Calculated properties

formula & symmetry & system & theory & result \\
\hline
C54 TiSi2 & Fddd & - & vdW-DF3-opt1 & electronic density of states near the Fermi level (within about 0.2 eV) 0.371 states/eV per atom \\
MnZrO$_{3}$ & R$\bar{3}$ & - & DD-RSH-CAM & calculated smallest valence-to-conduction band gap at the same k-point 6.101 eV; max. atomic spin moment m$_{s}$ 4.501 μ_B \\
VRh & Cmmm & +1.5% biaxial strain parallel to (100) & PBEsol+SOC & electronic density of states near the Fermi level (within about 0.2 eV) 0.758 states/eV per atom; mean carrier speed at the Fermi energy 2.541 10⁵ m/s \\
AlNbO$_{4}$ (aluminium niobate) & Cmmm & - & GGA-PBEsol & transverse wave speed c$_{T}$ in a polycrystalline solid 4.905 km/s; Debye temperature from elastic constants 746.7 K \\